Calculated properties

Compound; Functional; CBO (In0.125Al0.1875Ga0.6875As0.8125P0.1875 − In0.1875Al0.4375Ga0.375As) [eV]; VBO (In0.1875Al0.4375Ga0.375As − In0.125Al0.1875Ga0.6875As0.8125P0.1875) [eV]; Calculated bandgap of In0.1875Al0.4375Ga0.375As [eV]; Calculated bandgap of In0.125Al0.1875Ga0.6875As0.8125P0.1875 [eV]
junction between In0.1875Al0.4375Ga0.375As and In0.125Al0.1875Ga0.6875As0.8125P0.1875, coherently strained to (001)-oriented In0.375Al0.625As; HSE06 + SOC; -0.109; -0.138; 1.44; 1.20